Computed values

We ran HISS on C interstitial near the nitrided SiO₂–4H-SiC(11-20) interface (site 0.1 Å deep on the a-SiO₂ side of interface 2, coordination 1 H + 1 N + 1 Si for q = +2, 1 O + 2 Si for q = -2) (remark: one site in one model; one charge is only metastable; includes a wider rearrangement of the stack; its rebonding leaves an atom further out short of a bond; not converged with the cell's size; the same calculation in HSE06 missed its lab check) and found that its defect level (-1/-2) above E_V of 4H-SiC is 3.69 eV.